DFT results

gas-phase RhF6 fragmenting into RhF5 and atomic fluorine | r²SCAN-D4//ωB97X-D3(BJ) (remark: not checked against measurements) | dissociation energy at 0 K: 2.73 eV
molybdenum (Im-3m), interstitial fluorine atom at the 1/2⟨111⟩ screw dislocation, Burgers vector 1/2⟨111⟩, line along ⟨111⟩, one defect per 8.1 Å of line | DFT-PBEsol | d_NN(F) at the dislocation core: 2.16 angstrom | Löwdin atomic charge of F at the dislocation core: -0.37 e | lowest-energy site to core center distance: 1.5 angstrom | ΔV/V (Voronoi) of its most favorable site in the clean core: 2.8 %